First-principles data

GeAs (No. 15), In_{Ge} defect; r²SCAN+rVV10, against HSE06's band edges; In's acceptor level above the valence-band top 0.17 eV; defect's deepest level, from the nearer band edge 0.17 eV